Mo(NH)F3* → MoF3* + NH* on the Mo/N-terminated β-Mo2N(001) surface by rev-vdW-DF2 → Mo–N distance in the transition state, breaking bond 2.78 Å, imaginary frequency of the transition state (magnitude, rigid slab) 74 cm⁻¹, net Bader charge of the adsorbate at the transition state -1.76 e, ZPE correction to the forward barrier -0.04 eV
reaction Mo((CH3)3CN)2Cl* → Mo((CH3)3CN)Cl* + (CH3)3CN* on Mo(110) by rev-vdW-DF2 (remark: the saddle has no imaginary mode on a rigid slab) → Mo–N distance in the transition state, breaking bond 2.67 Å, net Bader charge of the adsorbate at the transition state -2.00 e, ZPE correction to the forward barrier -0.02 eV